First-principles data

Compound, Space group, Method, Enthalpy of formation [eV/atom], experiment
orthorhombic silver tantalate, Pnma, HSE06, -2.09, -
SnS2, I-4, r²SCAN, -0.39, "SnS2 (P-3m1): formation enthalpy -154 kJ/mol, or -0.532 eV/atom (298 K)"
LaCrSb3, Pbcm, PBE, -0.50, -
tetragonal Mn2FeO4Br, P4/nmm, PBE, -1.29, -